Simulation summary

| Formula | Symmetry | System | Functional | Calculated bandgap energy [eV] | measured |
|---|---|---|---|---|---|
| tetragonal Hf$_{2}$TiVN$_{4}$ | P4mm | - | DFT-PBEsol | 0.00 | - |
| InCl | - | sheet | WC | 2.70 | - |
| tetragonal BaSrO$_{2}$ | P4/mmm | at 3 GPa | DFT-PBEsol | 1.90 | - |
| BiSb$_{3}$Se$_{6}$ | - | sheet | GLLB-SC | 1.22 | - |
| D022 VPt3 | I4/mmm | - | optB88-vdW | 0.00 | - |
| cubic PtIrSi | F$\bar{4}$3m | on the lattice of PtNiSi | LAK | 0.00 | - |
| monoclinic In$_{4}$Se$_{3}$S | Pm | - | PBE0@PBE | 1.69 | - |
| TiPdZn2 | Fm-3m | - | LAK | 0.00 | - |
| bronze-phase TiO$_{2}$ | - | at 6 GPa | DFT-HSE06 | 4.41 | TiO2 (TiO2 (B), C2/m): band gap 3.0 eV (n-type) |
| orthorhombic ZrGeO$_{4}$ | Pmma | - | PBE+rVV10L | 2.41 | - |
| rhombohedral Al$_{5}$B$_{2}$As$_{7}$ | R3m | - | SCAN | 0.68 | - |
| tetragonal Rb$_{2}$BaZnF$_{6}$ | P4/mmm | - | DFT-PBEsol | 3.87 | - |